DFT results

Compound	Case	Functional	Remark	Ir-C separation at the saddle point for the dissociating bond [Å]	Length of the forming C-H bond in the transition state [Å]	Transition-state imaginary-mode wavenumber with immobile slab atoms, sign dropped [cm⁻¹]	Bader charge on the adsorbate in the transition state (net) [e]	ZPE correction to the forward barrier [eV]
reaction Ir(MeCp)(chd)* + H* → Ir(chd)* + MeCpH* on Ir(211) precovered with 5.5 H per nm²	1.82 nm² cell, MeCpH: 1-methylcyclopentadiene, chd: 1,3-cyclohexadiene	rev-vdW-DF2	the barrier may be too low, as DFT didn't follow the whole path; a lower path may have been missed	2.46	1.51	818	-0.07	-0.02